Computed values

When the (001) surface of Na3Ca2BiO6 (Fddd) (14.9 Å film) is calculated with DFT (LDA), the electron affinity χ is 2.60 eV.

When the (10-10) facet of discandium carbide (P-3m1) (14.2 Å thin film) is calculated with WC (remark: doubtful: it includes the strain energy of another functional's geometry), the surface energy per unit area is 1.64 J m⁻².

We ran DFT-PBEsol on a sheet of TiF and found that its DOS within ~0.4 eV of EF is 0.396 states/eV per atom.

We ran PET-OMAD-S (machine-learned potential) on the (110) facet of ordered Mg₀.₅Zn₀.₅Sc (P4mm) (8.9 Å thin film) and found that its surface energy per unit area is 1.07 J m⁻².

When the (11-20) facet of KCrSeTe (R3m) (7.9 Å thin film) is calculated with HISS, the electron affinity χ is 3.59 eV.

We ran DFT-PBEsol on Au₃SnSb₂ (Fmmm) and found that its Debye temperature from elastic constants is 162.7 K.

We ran DFT (LDA) on the (100) facet of SrCuZnGe₂ (P4/nmm) (6.4 Å thin film) (remark: doubtful: it includes the strain energy of another functional's geometry) and found that its surface energy per unit area is 1.14 J m⁻².

We ran SOGGA on YCuZn (P31m) and found that its DOS within ~0.4 eV of EF is 0.704 states/eV per atom.

When the (10-10) facet of MnNi₃Ga₂ (P-3m1) (10.5 Å thin film) is calculated with hybrid DFT (HSE06) (remark: doubtful), the vacuum work function is 4.71 eV.

When Sn substituting for Sc in Ra2ScCuO4 (P4/mmm) (1 in 4) is calculated with DFT (LDA) (remark: doubtful: it includes the strain energy of another functional's geometry), the energy of substitution is 5.94 eV.

We ran MS0 on SiC₂N₄ (Pn-3m) and found that its E_form is -0.15 eV per atom.

We ran DFT-PBEsol on V_Co× (site 1 of 3) in Ru₂RhCo₃Al₆ (Pm) (36-atom supercell) and found that its DOS within ~0.4 eV of EF is 0.463 states/eV per atom.

We ran PBEsol+U on Cl_O in spinel GeCu₂O₄ (I4₁/amd) (site fraction 1/16) (remark: doubtful: the moment doesn't fit the electron count, so bands are partly filled on this k-mesh) and found that its total magnetization of the cell is 1.167 μB and its max. atomic spin moment ms is 0.665 μB.

We ran DFT (r2SCAN) on Ba5Au2O8 (I4/mmm) and found that its E_form is -2.16 eV per atom.

We ran DFT-PBEsol on Hf_Al in B2 cobalt aluminide (x_Hf = 12.5%) (remark: doubtful) and found that its total magnetization of the cell is 0.872 μB.

When indium bismuthide (P4/nmm) is calculated with HISS (remark: doubtful: it relaxed to a cell whose proportions differ from the given one's by over 8%), the DOS within ~0.4 eV of EF is 0.223 states/eV per atom.